Calculated properties

Q: What does r2SCAN+rVV10 give for ScTeI7 in P21/c?
A: The heat of formation is -0.70 eV per atom.

Q: What does HSE06+D3 give for ErH2(BH4) in Pban (remark: 4f levels left out)?
A: The theoretical energy gap is 0.89 eV.

Task: estimate the r2SCAN+rVV10 result for ScCr3As3 in C2/m.
Answer: heat of formation -0.63 eV per atom

Q: What does r²SCAN give for the Fe-Ir compound FeIr8 in I4/mmm?
A: The rigidity modulus is 205 GPa and the Young's modulus is 512 GPa.

Task: estimate the r2SCAN+rVV10 result for barium tin oxide (Ba3SnO) in P63/mmc.
Answer: bulk modulus K 33 GPa

Task: estimate the derived from the RPA on the spins' coupling (on r2SCAN+U's orbitals) result for rubidium ferrite (RbFeO2) in Pna21.
Answer: RPA stabilization energy of the lowest antiferro- or ferrimagnetic order over FM 332 meV per magnetic atom

Task: estimate the r²SCAN result for the Zr3Re3Si2B(10-10) surface in P-62m.
Answer: γ_surf 2.64 J/m2

Task: estimate the r2SCAN+U result for titanium vanadium oxide (TiV2O4) in P2/m.
Answer: magnetic moment per atom 0.00 μB per atom

Task: estimate the r2SCAN+U result for Li2Be2MnAl2O7 in P3m1.
Answer: bulk modulus K 159 GPa

Q: What does r²SCAN give for gold titanium silicide (Au2TiSi) in I4/mmm?
A: The cell volume per atom is 15.9 Å³ per atom.

Task: estimate the r2SCANh result for KGaTe2 in Fdd2.
Answer: cell volume per atom 36.5 Å³ per atom

Q: What does r²SCAN give for a (01-12)-oriented surface of aluminum monoxycarbide (Al2CO) in R-3m?
A: The IP is 3.36 eV.